SnInF₅ in No. 71, (001) plane strained biaxially by -1.5% by r²SCAN -> volume 20.0 Å³ per atom